Within DFT (r2SCAN), Ac2YGdO6 in P21/c, No. 14 is found to have a formation energy from the elements of -3.70 eV/atom.